Calculations on SrPbC4N4S4 (space group C2) with r2SCAN+SOC yield an E_f of -0.3 eV/atom.

With SOGGA, we obtain for Hg2Zn2STe3 (space group No. 6) an E_f of -0.2 eV/atom.